amorphous In-Zn mixed oxide with a molar In-to-Zn ratio of 2:1, O atom (bonded to 3 In and 1 Zn; 2.82 Å from the defect) at interstitial H (charge -1; as H on metal; nearest metals In at 1.8 Å, In at 1.8 Å, In at 3.2 Å, In at 3.5 Å and In at 3.6 Å) by r²SCAN (remark: not checked against measurements; a learned potential made the glass; usually not the lowest form at this charge; includes a lasting rearrangement of the glass; without the cell's charged background, about 0.2 eV higher per unit of positive charge; with the core hole its sign may differ) => initial-state O 1s core-level binding energy shift relative to the O average in the defect-free film -0.11 eV, initial-state contribution to the O 1s binding energy shift, referenced to the same atom with no defect present 0.00 eV
a-InGaZnO (In:Ga:Zn = 3:1:1), O atom (bonded to 2 In and 1 Zn; 3.08 Å from the defect) at an O vacancy with one H 2.8 Å away (charge -1; as H on metal; the missing O was bonded to 3 In and 1 Ga; the metals nearest to the vacant site are Ga at 1.4 Å, In at 2.0 Å, In at 2.5 Å, In at 3.6 Å and Ga at 3.9 Å) by r²SCAN (remark: not checked against measurements; a learned potential made the glass; metals trap two of the electrons, and in HSE06 such forms are almost never as stable as charge +1; without the cell's charged background, about 0.2 eV higher per unit of positive charge; with the core hole its sign may differ) => initial-state O 1s core-level binding energy shift relative to the O average in the defect-free film -0.24 eV, initial-state contribution to the O 1s binding energy shift, referenced to the same atom with no defect present 0.13 eV
amorphous Ga-Zn mixed oxide with a molar Ga-to-Zn ratio of 2:1, O atom (neighbours Ga at 1.83 Å (which has 5 O), Ga at 1.92 Å (4 O), Zn at 1.99 Å (5 O); 2.48 Å from the defect) at interstitial H (charge -1; as H on metal; nearest metals Ga at 1.7 Å, Ga at 1.8 Å, Zn at 2.7 Å, Zn at 3.0 Å and Ga at 3.1 Å) by r²SCAN (remark: not checked against measurements; a learned potential made the glass; usually not the lowest form at this charge; without the cell's charged background, about 0.2 eV higher per unit of positive charge; with the core hole its sign may differ) => initial-state O 1s core-level binding energy shift relative to the O average in the defect-free film -0.68 eV, initial-state contribution to the O 1s binding energy shift, referenced to the same atom with no defect present -1.10 eV
a-InGaZnO (In:Ga:Zn = 1:4:1), O atom (bonded to 2 In and 1 Ga; 3.67 Å from the defect) at interstitial H (charge -1; as a hydroxyl; nearest metals Ga at 2.5 Å, Ga at 2.7 Å, In at 2.7 Å, In at 2.7 Å and Zn at 2.8 Å) by r²SCAN (remark: not checked against measurements; a learned potential made the glass; metals trap two of the electrons, and in HSE06 such forms are almost never as stable as charge +1; includes a lasting rearrangement of the glass; without the cell's charged background, about 0.2 eV higher per unit of positive charge; with the core hole its sign may differ) => initial-state O 1s core-level binding energy shift relative to the O average in the defect-free film 0.03 eV, initial-state contribution to the O 1s binding energy shift, referenced to the same atom with no defect present 0.15 eV
amorphous In-Ga oxide (In:Ga = 1:1), O atom (bonded to 1 In and 2 Ga; 3.39 Å from the defect) at an O vacancy holding one H (charge -1; as H on metal; the missing O was bonded to 4 In; nearest metals In at 2.0 Å, In at 2.1 Å, In at 2.3 Å, In at 2.4 Å and In at 3.8 Å) by r²SCAN (remark: not checked against measurements; a learned potential made the glass; it may ionize in a larger cell; metals trap two of the electrons, and in HSE06 such forms are almost never as stable as charge +1; without the cell's charged background, about 0.2 eV higher per unit of positive charge; with the core hole its sign may differ) => initial-state O 1s core-level binding energy shift relative to the O average in the defect-free film 0.49 eV, initial-state contribution to the O 1s binding energy shift, referenced to the same atom with no defect present 0.15 eV
amorphous In-Ga oxide (In:Ga = 1:2), O atom (bonded to 2 In and 2 Ga; 3.41 Å from the defect) at interstitial H (charge +1; as a hydroxyl; nearest metals Ga at 2.5 Å, In at 2.6 Å, Ga at 2.6 Å, In at 2.7 Å and In at 2.9 Å) by r²SCAN (remark: not checked against measurements; a learned potential made the glass; without the cell's charged background, about 0.2 eV higher per unit of positive charge; with the core hole its sign may differ) => initial-state O 1s core-level binding energy shift relative to the O average in the defect-free film 0.64 eV, initial-state contribution to the O 1s binding energy shift, referenced to the same atom with no defect present 0.28 eV
amorphous In-Ga mixed oxide with a molar In-to-Ga ratio of 3:1, O atom (neighbours Ga at 1.86 Å (which has 5 O), In at 2.15 Å (6 O), In at 2.15 Å (6 O), In at 2.27 Å (6 O)), quenched, defect-free, sample ID 6 by r²SCAN (remark: not checked against measurements; a learned potential made the glass) => initial-state O 1s core-level binding energy shift relative to the O average in the defect-free film 0.02 eV
amorphous In-Ga mixed oxide with a molar In-to-Ga ratio of 2:1, O atom (bonded to 3 In and 1 Ga; 3.90 Å from the defect) at an O vacancy (charge +2; the missing O was bonded to 2 In and 1 Ga; nearest metals Ga at 2.0 Å, In at 2.2 Å, In at 2.6 Å, In at 3.0 Å and Ga at 3.4 Å) by r²SCAN (remark: not checked against measurements; a learned potential made the glass; without the cell's charged background, about 0.2 eV higher per unit of positive charge; with the core hole its sign may differ) => initial-state O 1s core-level binding energy shift relative to the O average in the defect-free film -0.03 eV, initial-state contribution to the O 1s binding energy shift, referenced to the same atom with no defect present -0.07 eV
amorphous Ga-Zn mixed oxide with a molar Ga-to-Zn ratio of 1:1, O atom (bonded to 1 Ga and 2 Zn; to 2 Ga and 2 Zn without the defect; 1.96 Å from the defect) at an O vacancy (charge +2; the missing O was bonded to 4 Zn; nearest metals Zn at 1.8 Å, Zn at 2.1 Å, Zn at 2.4 Å, Zn at 2.5 Å and Ga at 3.0 Å) by r²SCAN (remark: not checked against measurements; a learned potential made the glass; without the cell's charged background, about 0.2 eV higher per unit of positive charge; with the core hole its sign may differ) => initial-state O 1s core-level binding energy shift relative to the O average in the defect-free film -0.01 eV, initial-state contribution to the O 1s binding energy shift, referenced to the same atom with no defect present 0.02 eV
amorphous In-Ga mixed oxide with a molar In-to-Ga ratio of 1:5, O atom (bonded to 3 Ga; 3.82 Å from the defect) at interstitial H (charge -1; as a hydroxyl; nearest metals Ga at 2.5 Å, Ga at 2.5 Å, Ga at 2.6 Å, Ga at 2.6 Å and Ga at 2.9 Å) by r²SCAN (remark: not checked against measurements; a learned potential made the glass; metals trap two of the electrons, and in HSE06 such forms are almost never as stable as charge +1; includes a lasting rearrangement of the glass; without the cell's charged background, about 0.2 eV higher per unit of positive charge; with the core hole its sign may differ) => initial-state O 1s core-level binding energy shift relative to the O average in the defect-free film 0.29 eV, initial-state contribution to the O 1s binding energy shift, referenced to the same atom with no defect present -0.22 eV
a-InGaZnO (In:Ga:Zn = 2:1:3), O atom (bonded to 1 Ga and 2 Zn; 2.59 Å from the defect) at interstitial H (charge -1; as a hydroxyl; nearest metals In at 2.5 Å, In at 2.5 Å, Zn at 2.9 Å, In at 2.9 Å and Zn at 3.0 Å) by r²SCAN (remark: not checked against measurements; a learned potential made the glass; metals trap two of the electrons, and in HSE06 such forms are almost never as stable as charge +1; includes a lasting rearrangement of the glass; without the cell's charged background, about 0.2 eV higher per unit of positive charge; with the core hole its sign may differ) => initial-state O 1s core-level binding energy shift relative to the O average in the defect-free film 0.41 eV, initial-state contribution to the O 1s binding energy shift, referenced to the same atom with no defect present 0.03 eV
a-InGaZnO (In:Ga:Zn = 1:3:6), O atom (bonded to 2 Ga and 2 Zn; 2.97 Å from the defect) at an O vacancy holding one H (charge +1; as H on metal; the missing O was bonded to 2 Ga and 2 Zn; nearest metals Zn at 1.8 Å, Ga at 1.9 Å, Ga at 2.4 Å, Zn at 2.4 Å and Ga at 3.5 Å) by r²SCAN (remark: not checked against measurements; a learned potential made the glass; without the cell's charged background, about 0.2 eV higher per unit of positive charge; with the core hole its sign may differ) => initial-state O 1s core-level binding energy shift relative to the O average in the defect-free film 1.16 eV, initial-state contribution to the O 1s binding energy shift, referenced to the same atom with no defect present 0.11 eV